First-principles data

crystal  symmetry  system  theory  result
AlInN$_2$  No. 115  -  r²SCAN  volume per atom 12.8 Å³ per atom
CrTaO$_4$(100) slab  No. 65  t$_{film}$ = 9.7 Å  GGA-PBEsol  WF 4.80 eV